formula & symmetry & method & result \\
\hline
Magnéli phase V$_{4}$O$_{7}$ & - & HSE06 & largest atomic moment 1.48 μB; magnetisation 0.00 T; lead of parallel spins over the best other order -3 meV per magnetic atom \\
yttrium manganese telluride (Y$_{6}$MnTe$_{2}$) & No. 189 & r²SCAN & largest atomic moment 3.65 μB; magnetisation 0.03 T; size of the spin polarisation at Fermi level 19 %; lead of parallel spins over the best other order 39 meV per magnetic atom \\